Simulation summary

At the HSE06 on r²SCAN geometries level, a Zn atom (bonded to 4 O; 3.93 Å from the defect) at an O vacancy holding one H (charge +1; as H on metal; the missing O was bonded to 2 Ga and 1 Zn; nearest metals Zn at 1.9 Å, Ga at 2.0 Å, Ga at 2.5 Å, Ga at 3.1 Å and Ga at 3.2 Å) in amorphous Ga-Zn oxide (Ga:Zn = 2:1) (remark: such values missed their lab check; a learned potential made the glass) shows a ⁶⁷Zn quadrupolar coupling constant C_Q of -27.8 MHz. According to r2SCAN, a free-standing [10-10] nanowire (d = 1.66 nm) of MoP (molybdenum phosphide) [P-6m2] (84 atoms per repeat, as Mo42P42, 300 K, current along the wire, by projection on atomic spheres) (remark: magnetic here, unlike the bulk, perhaps spuriously; functionals differ widely on its moments) has a G_undercoordinated/G_total (ballistic) of 55.0 %. At the LAK on r²SCAN geometries level, an O atom (bonded to 2 In and 1 Ga; 3.64 Å from the defect) at an O vacancy holding two H (charge 0; as two H on metals; the missing O was bonded to 2 In and 2 Ga; nearest metals Ga at 1.8 Å, In at 2.3 Å, Ga at 2.5 Å, In at 2.6 Å and Ga at 3.5 Å) in amorphous In-Ga oxide (In:Ga = 3:1) (remark: such values missed their lab check; a learned potential made the glass) shows a ¹⁷O quadrupole coupling constant (C_Q) of 4.99 MHz. At the r2SCAN level, C grain boundary diffusion along the Σ9 (221)[1-10] symmetric tilt boundary in fcc Ir (remark: this method missed its lab check) shows an interstitial C migration energy along [1-10] of 0.63 eV and an interstitial C migration energy along [11-4] of 2.29 eV. According to harmonic transition-state theory on optB88-vdW//rev-vdW-DF2, the reaction Al(C2H5)3* → Al(C2H5)2* + C2H5* on Al/Ir-terminated IrAl(110) precovered with 2.9 CH2CHCH2 per nm² (1.02 nm² cell) (remark: the same calculation in rev-vdW-DF2 missed its lab check on clean surfaces' barriers; the barrier may be too high, as the path starts above the reactants' lowest state; the layer rearranges into a higher form than its reference, and a lower one may exist; no saddle was found on the path; may be too fast, as any rise to the separated fragments isn't counted) has a log10 γ (reaction probability per gas-phase collision with the surface, no blocking by the layer, 300 °C) of -9.6. At the RPBE on r²SCAN geometries level, substitutional La on the Ti site (La_{Ti}) in TiN (titanium mononitride) [Fm-3m] (remark: not checked against measurements) shows a La impurity formation energy, referenced to bulk La and bulk Ti of 4.41 eV. At the r²SCAN+rVV10 level, an In atom (bonded to Si of the surface) of reacted InCl3 (split into In (on Si) and 3 × Cl (on Ti)) on clean C54-TiSi2(001) slab (coverage 0.64 per nm²) (remark: the thin slab distorts; the surface is metastable, as it has a lower form; other products may be lower) shows an interatomic distance of the In-Si bond (adsorbate to substrate) of 2.91 Å and a height z (z = 0 at the top heavy atom of the adsorbate-free surface) of 2.9 Å. According to r2SCAN, an O atom (bonded to 3 In and 1 Ga at 1.85 to 2.26 Å) in a-InGaO (In:Ga = 1:5) (defect-free, quenched sample 3) (remark: such values missed their lab check; a learned potential made the glass) has a ¹⁷O quadrupole coupling constant (C_Q) of -1.68 MHz and an electric-field-gradient (EFG) asymmetry η of 0.53. At the r²SCAN on HSE06 geometries level, the vacancy-S pair (Va_{Si}–S_{O}) in α-quartz silicon dioxide [P3_221] (charge +1, spin 1/2, about C1 symmetry, nucleus: S with 2 O at 1.57 to 1.59 Å, part of the defect and with the most spin) (remark: this charge is never the stable one; the sign means little, as η is near 1) shows a ³³S nuclear quadrupole coupling constant of 36.9 MHz. According to RPBE ΔSCF on r²SCAN+rVV10 geometries, a C atom (bonded to H and 2 C; one of 2 alike) of intact adsorbed CoCp2 on adsorbate-free cubic-phase TaN(100) with structural distortion (coverage 0.65 per nm²) (remark: not checked against measurements; the thin slab distorts; the surface is metastable, as it has a lower form; partly dissociated, with a bond stretched by over 18%; the slab is probably too thin, so it may be 0.4 eV off) has a C 1s BE shift from C with 4 bonded H neighbors in CH4 vapor (WF of the adsorbate-free surface added) of -3.21 eV. According to DD-RSH-CAM, I on Te's site in 2H-MoTe2 [P63/mmc] (remark: this method missed its lab check on levels) has a FWHM at 300 K of the luminescence from hole capture by a centre of charge 0 of 0.23 eV. At the HISS level, the P-C pair (P_{Ge}–C_{Ge}) in Ge (germanium) (net spin 1 μB at charge 0 and 0 μB at charge -1) (remark: the pair isn't bound at some charges; such values missed their lab check) shows a FWHM at 0 K of the luminescence from hole capture by a centre of charge -1 of 0.15 eV. At the r²SCAN on r²SCAN+rVV10 geometries level, a Cl atom (bonded to Si of the surface; Cl-surface Si 2.06 Å) of reacted Cl2 (split into 2 × Cl (on Si)) on Cl/Si0.5Ge0.5(100)-(2×1) with two Cl per dimer, one on each atom (coverage 0.82 per nm²) (remark: one random arrangement of the alloy; other products may be lower) shows a Cl Bader charge (ground state) of -0.72 e, a final-state Bader charge of Cl, including the core-hole charge of -0.02 e and a Bader electrons gained by the adsorbate upon core-hole creation (overestimates the charge transfer) of 0.32. At the HISS level, H_i defect in amorphous In-Ge oxide, cation ratio In:Ge = 5:1 (155-atom sample no. 3, Fermi level at the conduction band minimum, against ½H2) (remark: a learned potential made the glass; the activation energy is too high, to judge by measurements on In-Ga-Zn oxides) shows a combined formation (lowest) and long-range migration energy, E_f + E_b, in the +1 charge state of 0.37 eV. According to HSE06 on r²SCAN+rVV10 geometries, an anti-aligned CdCl2-on-SnSe2 bilayer in the AbC AcB registry (sites lettered from the bottom, anions in capitals, strained to a common lattice) (remark: not checked against measurements) has a VB maximum at 0.25 of the Γ-to-M segment (upper vacuum level set to zero) of -6.482 eV, a layer-projected weight of the valence band maximum (VBM) on layer 1 from the bottom of 100 %, a layer-projected weight of the valence band maximum (VBM) on layer 2 from the bottom of 0.00 %, a conduction band minimum at M relative to the top vacuum level of -4.995 eV, a fraction of the CBM probability density in layer 1 from the bottom of 99 % and a fraction of the CBM probability density in layer 2 from the bottom of 1 %. According to PBEsol ΔSCF on r²SCAN+rVV10 geometries, a surface Ga atom (bonded to 4 O, and to O of the adsorbate; 1.9 Å below the adsorbate-free surface's top heavy atom) beside the adsorbed product of the step OH* + EtOH → OEt* + H2O on hydroxylated (010) surface of β-Ga2O3 with OH densities of 5.8 nm⁻² (terminal) and 5.8 nm⁻² (bridging) (coverage 0.73 per nm²) (remark: its lab check passed, but had no case like this; its calibration, in a metal, may not carry over; the product may have lower forms) has a BE(Ga 2p3/2) relative to E_vac of the surface prior to adsorption (single-line experimental calibration) of 1122.32 eV. At the RPBE ΔSCF on r²SCAN+rVV10 geometries level, a surface Ta atom (bonded to 10 Ta, and to N of the adsorbate; 0.4 Å above the adsorbate-free surface's top heavy atom) beside intact adsorbed SiMe3(NHSiMe3) on bare Ta(110) (coverage 0.81 per nm²) (remark: its lab check passed, but had no case like this) shows an E_B(Ta 4f7/2) (E_F = 0, calibrated to one experimental line) of 22.37 eV and a Ta 4f7/2 BE shift from the substrate signal of 0.80 eV. At the LAK on r²SCAN geometries level, an O atom (bonded to 3 Ga; 2.79 Å from the defect) at an O vacancy holding one H (charge -1; as H on metal; the missing O was bonded to 1 In and 3 Ga; nearest metals Ga at 1.4 Å, Ga at 2.0 Å, Ga at 2.3 Å, In at 3.1 Å and Ga at 3.3 Å) in a-InGaO (In:Ga = 1:2) (remark: such values missed their lab check; a learned potential made the glass; metals trap two of the electrons, and in HSE06 such forms are almost never as stable as charge +1) shows a ¹⁷O quadrupole coupling constant (C_Q) of -4.74 MHz. At the optB88-vdW//rev-vdW-DF2 level, the reaction Mo(CH2CHCH2)Cp(CO)2* → Mo(CH2CHCH2)(CO)2* + (Cp)* on Mo(321) precovered with 1.8 CH2CHCH2 per nm² (1.67 nm² cell) (remark: the same calculation in rev-vdW-DF2 missed its lab check on clean surfaces' barriers; the layer rearranges into a higher form than its reference, and a lower one may exist; the search may have missed a lower arrangement of the layer) shows a transition-state energy referenced to the vapor-phase reactant of -4.07 eV and a change in apparent activation energy relative to the clean surface, both measured from the gas phase of 0.59 eV. According to PBEsol, the band of the Hf-Cl stretch of Cl bonded to Hf (mixed with the antisymmetric Hf-O stretch of OH bonded to two Hf; one mode per cell) at the reacting site after the step O-H* + HfCl4 → O-HfCl3* + HCl on amorphous HfO2 slab bearing 6.7 OH per square nanometer of surface (1.2 nm² cell) (remark: one small patch, and a learned potential made the glass; the product may have lower forms) has a mean length of the bonds involved in the stretch of 2.345 Å. At the r²SCAN on r²SCAN+rVV10 geometries level, a C atom (bonded to 3 H and Si; one of 2 alike) of intact adsorbed SiH2Me2 on clean Cu(111) (coverage 1.14 per nm²) shows a C Bader charge (ground state) of -0.74 e, a final-state Bader charge of C, including the core-hole charge of -1.39 e and a Bader electrons gained by the adsorbate upon core-hole creation (overestimates the charge transfer) of 0.55. At the r²SCAN ΔSCF on HSE06 geometries level, a Ga atom (bonded to 1 H at 1.65 Å and 3 N at 1.93 to 1.95 Å; bonded to the added H; 0.9 Å into the GaN from the interface at the Ga face (0001) of GaN) at an O vacancy with added H (charge +1; 0.7 Å into the amorphous Al2O3 from the interface at the Ga face (0001) of GaN) in a stack of Al2O3 on GaN(0001) (remark: atoms' shifts narrowly missed their lab check; one small model of the interface; the glass has partly ordered) shows a XPS binding-energy shift of Ga 2p from the same atom's defect-free value of 0.42 eV. At the ωB97M-V//ωB97X-D3(BJ) level, the metathesis reaction IrF6 + In(CH3)3 → Ir(CH3)F5 + In(CH3)2F in the gas phase (remark: not checked against measurements; DFT didn't confirm the whole path; strong spin-orbit coupling is left out) shows a relative enthalpy of the transition state at 298 K, quartet path, step 2/2, versus separated reactants of -126.5 kJ/mol. According to HSE06-D3(BJ)//r²SCAN+rVV10, the ligand transfer F* + SnCl4 → Cl* + SnFCl3, which hands Cl to a top Sc atom (originally bonded to 5 F) on ScF3(100) at its fivefold site (1.62 nm² cell) (remark: not checked against measurements) has an adsorption energy before reaction (negative if bound) of -1.36 eV and a reaction energy from the separated reactants to the separated products of 0.47 eV. According to PBEsol ΔSCF on r²SCAN geometries, O on C's site next to Sc on Si's site in 4H-SiC [P63mc] (4H polytype, charge +1, on the C site with 4 Si at 1.88 to 1.90 Å and the Si site with 4 C at 1.88 to 1.89 Å, atom: Sc with 4 C at 2.09 to 2.93 Å and 1 O at 2.12 Å, part of the defect) (remark: such values missed their lab check, which had only other elements) has a Sc 2p core-level binding energy shift relative to substitutional Sc on the Si site in charge state -1 of 1.50 eV. According to HSE06, a near-interface Ge DB (three Ge back bonds) with extra F in GeO2/Ge(001) (1.5 Å into the Ge from interface 2) (remark: one site in one model; the site was built around H, so may be tight; a lower structure may be missing; not checked against measurements) has a ΔE_rxn for passivation (ref. molecular F2, E_F at Ge midgap, neg. = exothermic) of -3.46 eV and a reaction energy for passivation by HF with release of 1/2 H2 (E_F at Ge mid-gap, negative = exothermic) of -0.56 eV. According to HSE06, the Zr-Y pair (Zr_{Al}–Y_{Al}) in AlN (aluminum nitride) (in its lowest form at each charge) (remark: its two charges lie on unlike sites or axes; not checked against measurements) has a defect level E(0/-1) − E_v, hydrostatic strain with ΔV/V₀ = -1.5% of 4.947 eV, a defect level E(0/-1) − E_v, hydrostatic strain with ΔV/V₀ = +1.5% of 4.901 eV, an ε(0/-1) − E_VBM at -2% biaxial (001) strain of 5.229 eV, an ε(0/-1) − E_VBM at +2% biaxial (001) strain of 4.645 eV, an ε(0/-1) − E_VBM for the lowest-energy orientation under [100] uniaxial stress at -1% strain of 4.984 eV and an ε(0/-1) − E_VBM for the lowest-energy orientation under [100] uniaxial stress at +1% strain of 4.881 eV. At the PBE0-D3(BJ)/SMD//B3LYP-D4 level, the solution-phase oxidation by HO2⁻ of the Si–Si linkage in SiH2(SiH3)–SiH3 (a cluster mimicking silicon, with water as solvent) (no further explicit waters, etchant at 1 mol/L, multistep oxidation) (remark: this method missed its lab check; the change with temperature is unreliable; with so few waters the barrier may be far off) shows a base-10 logarithm of the per-bond Eyring rate in s⁻¹ at 80 °C and an etchant concentration of 1 mol L⁻¹ of 7.2. According to HISS + transition-state theory with r²SCAN prefactors, interstitial H in amorphous In2O3 (in cells of 150 atoms) (150-atom sample no. 6) (remark: a learned potential made the glass; the activation energy is too high, to judge by measurements on In-Ga-Zn oxides) has an E_a of defect diffusion in charge state +1, 100–400 °C of 1.53 eV and a log10 D_0 (cm²/s), q = +1, 100–400 °C of -0.8. According to PBEsol, P_Ni at the Σ3 (111)[1-10] STGB in fluorite-structured NiSi2 (one solute atom per 0.88 nm²) (remark: not checked against measurements; the solute relaxes over 1 Å off that site) has an energy change on moving the solute from a substitutional site in bulk NiSi2 to the most stable segregation site of -1.78 eV. At the HSE06 ΔSCF on r²SCAN+rVV10 geometries level, a surface S atom (bonded to 2 H; donating an H bond to S; 1.9 Å above the adsorbate-free surface's top heavy atom) beside reacted HCl (split into Cl (on Zn) and H (on S)) on zinc-blende ZnS(110), with one H2S for each top Zn, a third of them split into SH and H (coverage 0.82 per nm²) (remark: its lab check passed, but had no case like this; the surface is metastable, as it has a lower form; other products may be lower) shows a BE(S 2p3/2) relative to E_vac of the surface prior to adsorption (single-line experimental calibration) of 168.03 eV and a S 2p3/2 BE shift from the substrate signal of 1.67 eV. According to CCSD(T)//ωB97X-D3(BJ), Sn(CH3)4 + GeH2 → Sn(GeH2CH3)(CH3)3 (insertion, gas phase) (remark: the same calculation in ωB97M-V missed its lab check on activation energies; its basis overbinds saddles with such heavy atoms, so the barrier is probably too low) has an enthalpy of activation at 298 K (singlet pathway, from separated reactants) of 1.8 kJ/mol.